Computed values

We ran RPBE//rev-vdW-DF2 on ScI3 on the Al/Sc-terminated (111) surface of Al3Sc at an initial CH3 coverage of 8.6 nm⁻² (1.16 nm² cell) (remark: the same calculation in rev-vdW-DF2 missed its lab check on clean surfaces) and found that its adsorption energy (negative if bound) is -0.48 eV.
When CuI on Al-terminated theta-phase CuAl2(001) with a preadsorbed C2H5 density of 6.2 × 10¹⁴ cm⁻² (1.46 nm² cell) is calculated with optB88-vdW//rev-vdW-DF2 (remark: the same calculation in rev-vdW-DF2 missed its lab check on clean surfaces; the surface itself rearranges; the layer rearranges into a higher form than its reference, and a lower one may exist; the layer has a lower arrangement that the search missed), the adsorption energy (negative if bound) is -2.54 eV and the change in adsorption energy from the clean surface (positive if weaker) is 0.64 eV.
When WF6 on α-cristobalite SiO2(101) with 4.9 Cl/nm² (coverage 0.61 per nm², intact) is calculated with rev-vdW-DF2//r2SCAN+rVV10 (remark: not checked against measurements), the adsorption energy (negative if bound) is -0.22 eV.
When Co(iPr-dad)2 adsorbed on Si-terminated CoSi2(111) precovered with 2.0 N(CH3)2 per nm² (1.49 nm² cell, iPr-dad: 1,4-diisopropyl-1,4-diazabutadiene) is calculated with r2SCAN+rVV10//rev-vdW-DF2 (remark: the same calculation in rev-vdW-DF2 missed its lab check on clean surfaces), the adsorption energy (negative if bound) is -1.23 eV and the change in adsorption energy from the clean surface (positive if weaker) is 0.22 eV.
We ran optB88-vdW//rev-vdW-DF2 on Ni(acac)2 adsorbed on Ni/Si-terminated NiSi(111) precovered with 7.8 Ni per nm² (1.54 nm² cell, acac: acetylacetonate) (remark: the same calculation in rev-vdW-DF2 missed its lab check on clean surfaces) and found that its adsorption energy (negative if bound) is -2.99 eV and its change in adsorption energy from the clean surface (positive if weaker) is -0.33 eV.
When EtOH adsorbed on diamond(111), with one H on each top C atom (coverage 1.14 per nm², intact) is calculated with ωB97M-V//r2SCAN+rVV10 (remark: not checked against measurements), the adsorption energy (negative if bound) is -0.28 eV.
When SiF4 on clean β-Ga2O3(010) (coverage 0.73 per nm², intact) is calculated with RPBE-D3//r2SCAN+rVV10 (remark: not checked against measurements; the surface is metastable, as it has a lower form; at best metastable, as a reacted form is lower in r2SCAN+rVV10), the adsorption energy (negative if bound) is -1.26 eV.
We ran RPBE//rev-vdW-DF2 on adsorbed HI on the Al-terminated ZrAl3(110) slab in the D0₂₃ structure (remark: the same calculation in rev-vdW-DF2 missed its lab check; some starts fell apart, so it may be short-lived) and found that its adsorption energy (negative if bound) is -0.03 eV.